DFT results

Crystal	Symmetry	Case	Functional	Remark	Result
Li6CS	#187	-	r2SCAN	doubtful	c 7.138 Å
SnGeBi4Te8	-	ultrathin sheet, +2% uniaxial strain along a shortest lattice vector	PBE	-	ionization potential 4.15 eV